ordered Hf0.5Ti0.5F3 [Fm-3m] by r²SCAN -> cell volume per atom 17.0 A^3/atom
SbGa3Se4Te2 [Cm], -0.8% uniaxial strain along [100] by GGA-PBEsol -> cell volume per atom 28.2 A^3/atom
In3PSb2 [Cm] by GGA-PBEsol -> cell volume per atom 25.2 A^3/atom
α-cristobalite GeO2 [P4_12_12], +1.2% shear strain between [100] and [001] by GGA-PBEsol -> conduction-band effective mass 0.45 m_e
elpasolite Cs2KCrF6 by r²SCAN (remark: doubtful: two programs disagree under PBEsol) -> highest spin moment of any atom 2.847 Bohr magnetons
Lu2O3 [Cmcm] by r²SCAN -> length of lattice vector a 3.173 Å, b-axis lattice constant 10.49 Å, lattice constant c 7.593 Å, crystal density 10.46 g/cc, ⟨d_NN⟩ 2.205 Å, minimum first-shell distance around Lu 2.179 Å [lab value: Lu2O3 (cubic, Ia-3): density 9.423 g/cm³ (theoretical density)]
MoRu4Al3 [Pmmm] by SCAN+rVV10 -> calculated E_gap 0.00 eV
Ti2VTe4 [P-1] by PET-OMat-S (machine-learned potential) -> enthalpy of formation -0.61 eV/atom
Ba4Hf3TiO11 [P4mm] by r²SCAN+rVV10 -> calculated E_gap 0.00 eV
CdPbMg2O4 [Pmm2] by HSE06+BSE -> median photon energy of the optical transitions 5.286 eV
Pd7Sn3 [C2/m] by r²SCAN+SOC -> density of states within about 0.2 eV of the Fermi energy 0.386 states/eV per atom
Ge3Si4C5 [P3m1] by HSE (remark: doubtful: it includes the strain energy of another functional's geometry) -> enthalpy of formation 0.69 eV/atom